Formula	Symmetry	System	Functional	Remark	Change in relaxed ideal work of fracture per Y atom (energy at the new surface minus that in the bulk, negative if embrittling) [eV]	Relative change in relaxed W_sep vs. the pure crystal [%]
Ir	Fm-3m	cleavage through a sheet of Y on Ir sites in the (111) plane, 3.91 Y per nm² or 1 per 4 primitive cells of the plane, neutral cell, cut between atomic planes 2.22 Å apart	RPBE on rescaled r2SCAN geometries	the same calculation in r2SCAN missed its lab check	-1.62	-23.9